Within r2SCAN meta-GGA, a neutral Zn-on-Hf antisite (site 1 of 2) in Hf4AuZnC2 [P-6m2] (32-atom cell) is found to have a density of states within about 0.4 eV of the Fermi energy of 0.547 states/eV per atom.
Ti substituting for Zr in ZrCoSi [Pnma] (1 in 8) was studied in rev-vdW-DF2, where its density of states within about 0.4 eV of the Fermi energy equals 0.717 states/eV per atom.